Calculations on a (10-10) film of PtAg₅ (approximately 13 Å in thickness, {11-20}-oriented in the parent hexagonal frame, copper in place of the outermost silver) with DFT (r2SCAN) (remark: doubtful) yield a work function Φ of 4.56 eV.